With r²SCAN + spin-orbit coupling, we obtain for C12H18N2O4 [P21] a valence-band spin splitting of 0.00 meV and a spin-orbit-induced spin splitting in the conduction band of 0.00 meV.